DFT results

We ran r²SCAN molecular dynamics on the recoil ejection of HfF2 from the surface of OH-covered amorphous HfO₂ (6.7 nm⁻²) whose OH was then replaced by F at 3.3 nm⁻² (one trajectory at a recoil energy of 13.9 eV, collective outward-normal kick to HfF₂ including bridging ligands, 4 Hf-O and 1 F-Hf surface bonds, Hf 1.91 Å below the highest atom, 1.19 nm² cell, 0 K) (remark: may be off, as the trajectory didn't conserve energy well; a learned potential made the glass) and found that its angle of departure from the surface normal as the recoiling HfF₂(OH)₂ comes clear is 32 deg, its translational kinetic energy of HfF₂(OH)₂ parallel to the surface at the moment of escape is 0.16 eV, its kinetic energy of the HfF₂(OH)₂ group about its centre of mass as it comes free is 1.61 eV, its substrate kinetic energy as HfF₂(OH)₂ escapes from the surface is 2.45 eV and its maximum displacement magnitude among slab atoms when the HfF₂(OH)₂ has just cleared the surface is 0.92 angstrom.